Computed values

cubic MnZr6Cl15 [Im-3m] | r2SCAN+rVV10 | electrons per atom (filled shells, Mn 3d): 6.1 | band centre from the Fermi level (filled shells, Mn 3d): -1.27 eV | electrons per atom (filled shells, Zr 4d): 2.7 | electrons per atom (filled shells, Cl 3p): 5.4 | band centre from the Fermi level (filled shells, Cl 3p): -4.14 eV
orthorhombic Rb2Cd5As4 [Cmcm] | hybrid DFT (HSE06) | calculated least direct gap: 0.40 eV | calculated band gap with spin-orbit coupling: 0.32 eV | calculated least direct gap with spin-orbit coupling: 0.32 eV